Simulation summary

Within r2SCAN, Ta4WMn (space group P4/mmm, No. 123) is found to have a mean Ta Bader volume of 16.3 Å^3, a mean W Bader volume of 18.6 Å^3 and a mean Mn Bader volume of 14.6 Å^3. Within r2SCAN, Tl2Ba2AgO6 (space group C2/m, No. 12) is found to have an interband ε_2 at 0.5 eV of 1.0, an interband ε_2 at 0.75 eV of 1.7, an interband ε_2 at 1 eV of 2.8, an interband ε_2 at 1.25 eV of 1.7, an interband ε_2 at 1.5 eV of 0.74 and an interband ε_2 at 2 eV of 0.66. Ca5Nb4O15 (space group P-3m1, No. 164) was studied in GW (G0W0@r2SCAN), where its calculated energy band gap equals 4.5 eV. Within r2SCAN shifted to the HSE06 gap, CsRbHg2F8 (space group I-4, No. 82) is found to have a calculated optical absorption onset relative to E_g of 0.16 eV, a photon energy hν at the 10 per micron onset of direct absorption of 2.30 eV, a 589 nm absorption coefficient due to k-conserving transitions of 0.00 per μm and an ideal solar conversion efficiency of a 0.5 micron thick PV cell without phonon-assisted absorption of 7.4 %. Within r2SCAN, Ba2Cu6P5 (space group I4/mmm) is found to have a Ba 5p orbital occupancy per atom of 6.0, an occupied Ba 5p band centre relative to E_F of -13.47 eV, a Cu 3d orbital occupancy per atom of 9.7, an occupied Cu 3d band centre relative to E_F of -3.38 eV, a P 3p orbital occupancy per atom of 4.3 and an occupied P 3p band centre relative to E_F of -3.32 eV. Ca2AuZn4Ga3 (space group P-4m2, No. 115) was studied in r2SCAN, where its C11 equals 103 GPa, its C12 equals 34.6 GPa, its C13 equals 61.5 GPa, its C33 equals 107 GPa, its C44 equals 27.3 GPa and its C66 equals 27.0 GPa. Within r2SCAN, MnCoIr6 (space group P4/mmm, No. 123) is found to have a reflectance at 450 nm of 73 %, a reflectance at 550 nm of 70 %, a reflectance at 633 nm of 70 % and a reflectance at 650 nm of 70 %. Within r2SCAN, TaCoRu (space group P6_3/mmc, No. 194) is found to have an average interband dielectric loss factor ε″ over the 800–2500 nm band of 32.